First-principles data

According to transition-state theory on rev-vdW-DF2//r2SCAN+rVV10, H2O adsorbed on a full inhibitor layer of butyl(dimethylamino)dimethylsilane (bound by SiMe2(nBu)(NMe2) + H* → SiC6H15* + C2H7N; 2.5 per nm²) on a-HfO₂ with an OH site density of 6.7 sites/nm² (1.19 nm² cell, gas at 10 Pa) (remark: r2SCAN+rVV10 missed its lab check on layers' densities and losses; one patch of a glass that a learned potential made) has a log10 of the equilibrium fractional coverage by the intact molecule, ignoring reactions (250 °C) of -3.9.
At the transition-state theory on rev-vdW-DF2//r2SCAN+rVV10 level, tetrakis(dimethylamido)hafnium adsorbed on a full inhibitor layer of (dimethylamino)trimethylsilane (bound by SiMe3(NMe2) → SiC3H9* + C2H6N*; 1.2 per nm²) on tungsten (110) surface with an ordered (2×1) oxygen adlayer in three-fold hollows at half-monolayer coverage (1.70 nm² cell, gas at 10 Pa) (remark: not checked against measurements; with estimated vibrations) shows a log10 of the equilibrium fractional coverage by the intact molecule, ignoring reactions (250 °C) of -8.8.
At the transition-state theory on HSE06-D3(BJ)//r2SCAN+rVV10 level, tricarbonyl(trimethylenemethane)ruthenium adsorbed on a full inhibitor layer of benzoic acid (bound by PhCOOH + OH* → C7H5O2* + H2O; 3.4 per nm²), less one molecule per cell, on amorphous SiO2 with 4.1 OH per nm² (1.45 nm² cell, gas at 10 Pa) (remark: not checked against measurements; one patch of a glass that a learned potential made; the slab has a lower form; with estimated vibrations) shows a log10 of the equilibrium fractional coverage by the intact molecule, ignoring reactions (250 °C) of -6.1.
At the transition-state theory on rev-vdW-DF2//r2SCAN+rVV10 level, bis(ethylcyclopentadienyl)ruthenium adsorbed on a full inhibitor layer of phenylphosphonic acid (bound by PhPO3H2 → PC6H6O3* + ½ H2; 4.5 per nm²), less one molecule per cell, on bare TiN(100) (1.78 nm² cell, gas at 10 Pa) (remark: not checked against measurements; with estimated vibrations) shows a log10 of the equilibrium fractional coverage by the intact molecule, ignoring reactions (250 °C) of -9.3.